Computed values

Q: What does r²SCAN give for BSc3Al3Sb7 (R3m, rhombohedral)?
A: The calculated bandgap is 0.00 eV.

Q: What does r²SCAN give for Na2SiAsP (Ima2, orthorhombic)?
A: The volume per atom is 22.7 A^3/atom.

Task: estimate the TPSS result for Sc3N (R-3c) (-1.5% biaxial strain in the (10-10) plane).
Answer: calculated bandgap 0.00 eV

Q: What does PET-OMAD-S (machine-learned potential) give for Pt2IrGe4 (C2/m, monoclinic)?
A: The G_VRH is 66.46 GPa, the Hill Young's modulus E_H is 172.6 GPa, the Poisson's ratio (Voigt–Reuss–Hill average) is 0.299, the speed of sound (longitudinal, polycrystalline) is 4.315 km s⁻¹, the transverse wave speed c_T in a polycrystalline solid is 2.311 km s⁻¹ and the Debye temperature (elastic) is 301.0 K.

Task: estimate the PBEsol result for HfV2Te4 (Cm).
Answer: magnetic moment per atom 0.00 μB/atom

Q: What does rVV10 give for C6H12N3OP (R3m, rhombohedral)?
A: The calculated bandgap is 3.82 eV.

Task: estimate the r2SCAN+D3(BJ) result for HfZr2S2Te4 (Cm).
Answer: calculated bandgap 0.00 eV

Q: What does PBEsol give for HfAg2SO6 (Fm-3m, cubic) (at 5 GPa)?
A: The volume per atom is 10.2 A^3/atom.

Q: What does HSE06 give for VNaN2 (Fd-3m, cubic)?
A: The mass density is 2.518 g/cm3, the average nearest-neighbor distance is 2.163 angstrom, the a is 8.133 angstrom and the mean Na-site bond distance (CN = 20) is 3.432 angstrom.

Task: estimate the r²SCAN result for ZnCuCoSr (R3m, rhombohedral).
Answer: volume per atom 20.8 A^3/atom

Q: What does PET-MAD-S 1.6 (machine-learned potential) give for ZnMg4Se2Te3 (Cm, monoclinic)?
A: The volume per atom is 29.6 A^3/atom.

Experiment gives CdO (rock salt, Fm-3m) a smallest direct gap of 2.3 eV.
Q: What does r2SCAN0 give for CdO (cadmium monoxide) (P63mc, hexagonal)?
A: The calculated minimum direct band gap is 1.873 eV.

Task: estimate the MACE-MPA-0 (machine-learned potential) result for PtCo2Fe5 (I-4m2, tetragonal).
Answer: G_VRH 76.04 GPa, Hill Young's modulus E_H 202.2 GPa, Poisson's ratio (Voigt–Reuss–Hill average) 0.330, speed of sound (longitudinal, polycrystalline) 5.489 km s⁻¹, transverse wave speed c_T in a polycrystalline solid 2.766 km s⁻¹ and Debye temperature (elastic) 399.3 K

Task: estimate the HSE06 result for Rb2I3BrF2 (Amm2, orthorhombic) (Amm2 order with 0% unlike pairs).
Answer: mass density 3.931 g/cm3, average nearest-neighbor distance 2.629 angstrom, a 8.463 angstrom, b-axis length 8.466 angstrom and unit cell dimension c 15.79 angstrom

Q: What does MS-PBEl give for Sn7Fe5 (I4mm, tetragonal)?
A: The density of electronic states g(E) within roughly 0.4 eV on either side of the Fermi level is 0.592 states/eV per atom, the near-E_F spin polarization is -16.66 % and the maximum spin magnetic moment on a single atom is 2.472 Bohr magnetons.

Task: estimate the PET-MAD-S 1.6 (machine-learned potential) result for Zn4Cu2La3 (C2/m, monoclinic).
Answer: formation energy per atom -0.34 eV/atom

Task: estimate the HSE12s result for ScSrS2 (R-3m, rhombohedral).
Answer: bulk modulus B_0 79 GPa

Task: estimate the r²SCAN result for TlZr5 (P-62m, hexagonal).
Answer: formation energy per atom -0.04 eV/atom

Q: What does HSE06 give for Ru2V2Ti2TaZr (P-4m2, tetragonal)?
A: The formation energy per atom is -0.54 eV/atom.

Q: What does PBEsol give for AlNi2Ga (Fm-3m, cubic)?
A: The volume per atom is 11.8 A^3/atom.

Q: What does PBEsol+DMFT give for V5Ge3 (P63/mcm, hexagonal) (+3% biaxial strain in the (0001) plane)?
A: The maximum dynamically screened moment of a d shell in the paramagnetic state is 0.784 Bohr magnetons, the maximum equal-time d-shell moment is 2.107 Bohr magnetons and the quasiparticle mass renormalisation is 1.709.

Q: What does PET-MAD-S 1.6 (machine-learned potential) give for SnCsI2Br (Pmmm, orthorhombic) (remark: without LO-TO splitting)?
A: The highest optical phonon frequency at Γ is 111 cm^-1.

Task: estimate the HSE06+D3(BJ) result for WTaSSe3 (P-3m1, trigonal) (at 8 GPa).
Answer: calculated bandgap 0.00 eV

Task: estimate the PET-MAD-S 1.6 (machine-learned potential) result for NbNa2CsO4 (I-42m, tetragonal).
Answer: G_VRH 17.62 GPa, Hill Young's modulus E_H 46.50 GPa, elastic tensor component C11 82.61 GPa, elastic tensor component C12 33.81 GPa, elastic tensor component C13 25.55 GPa and elastic tensor component C33 59.24 GPa